With r²SCAN, we obtain for V12CrSn3 (space group No. 47) a field gradient Vzz (Cr) of -0.66 ×10²¹ V/m², a field gradient's asymmetry (Cr) of 0.90, a quadrupole coupling size (Cr) of 2.40 MHz and a highest NQR line (Cr) of 1.36 MHz.

Calculations on Ba2Pt4Zn5 (space group Fmmm) with r²SCAN yield an electrons per atom (filled shells, Ba 5p) of 6.0, a band centre from the Fermi level (filled shells, Ba 5p) of -13.51 eV, an electrons per atom (filled shells, Pt 5d) of 9.4, a band centre from the Fermi level (filled shells, Pt 5d) of -2.94 eV, an electrons per atom (filled shells, Zn 3d) of 10 and a band centre from the Fermi level (filled shells, Zn 3d) of -7.31 eV.

With r²SCAN, we obtain for ScAu8Zn2 (space group No. 12) a colour CIELAB (L*) of 85, a colour CIELAB (a*) of 1, a colour CIELAB (b*) of 5 and a colour CIELAB (C*) of 5.

With HSE06, we obtain for Fe5Ga3Si2 (space group No. 63) a calculated band gap of 0.0 eV.

With r²SCAN, we obtain for Pd15Cu4In (space group No. 123) a mean interband ε2 from 800 to 2500 nm of 39.

Calculations on ZrNbFe (space group Amm2) with r²SCAN yield a formation energy of 0.0 eV/atom.

Calculations on Zr3SbN (space group No. 63) with r²SCAN yield a bulk modulus of 150 GPa.

With r²SCAN, we obtain for Nd2ReC2 (space group No. 62) (remark: metallic, and in good metals electrons carry most of the heat) an electronic thermal conductivity by Wiedemann Franz at 300 K of 11 W/(m K), a bulk over shear modulus of 1.83, a longitudinal sound speed of 4.67 km/s, a transverse sound speed of 2.63 km/s, a mean sound speed of 2.92 km/s, a Debye temperature of 330 K and a minimum lattice thermal conductivity of 0.79 W/(m K).